Q: What does HSE06 give for the (0001) surface of Bi2Ge2S5 [P-3m1] (ending in S over Bi, from the bulk band edges)?
A: The ionization potential is 5.9 eV.

Task: estimate the r²SCAN+U result for the (001) facet of manganese niobium oxide (MnNbO4) [C2/m, no. 12] (terminated by O over O and MnO, from the bulk band edges).
Answer: ionization potential 5.9 eV